DFT results

Q: What does r2SCAN ΔSCF give for an O atom (neighbours Ga at 1.83 Å (which has 5 O), In at 2.05 Å (5 O), In at 2.12 Å (5 O)) in amorphous In-Ga oxide (In:Ga = 1:1) (defect-free, quenched sample 4) (remark: not checked against measurements; a learned potential made the glass)?
A: The core-level O 1s binding-energy shift (relative to its element's mean in the defect-free film) is -0.32 eV.

Q: What does r2SCAN+rVV10 give for the reaction H* + H* → H2(g) (recombinative desorption) at two bonded surface atoms (Ga-H and P-H) on otherwise clean In$_{0.5}$Ga$_{0.5}$P(110) surface (lateral cell area of 1.36 nm²) (remark: one random arrangement of the alloy)?
A: The zero-point correction to the activation barrier is -0.10 eV and the zero-point correction to the reaction energy (to the separated products) is -0.14 eV.

Task: estimate the HSE06 result for a Ta dopant on a Zr site (Ta$_{\mathrm{Zr}}$) in ordered Hf$_{0.5}$Zr$_{0.5}$O$_2$ (P2$_1$) (atomically ordered alloy, each species in equilibrium with its pure elemental phase) (remark: a hybrid suits this metal reservoir poorly; not checked against measurements).
Answer: formation energy with Fermi level in mid gap 1.55 eV, most stable charge with Fermi level in mid gap 1 e, formation energy with Fermi level at valence band top (charge +1) -1.32 eV, formation energy with Fermi level at valence band top (charge 0) 3.35 eV and formation energy with Fermi level at valence band top (charge -1) 8.47 eV

Q: What does r2SCAN give for GaAs (F-43m) with Be on 3.7% of the Ga sites (8.1×10²⁰ cm⁻³) (periodic array of neutral dopants, at the undoped r2SCAN lattice, no spin-orbit coupling) (remark: the same calculation in HSE06 missed its lab check)?
A: The rise of the absorption edge is 0.493 eV, the optical effective mass of the holes is 0.419 m_e and the unscreened plasma energy is 1.64 eV.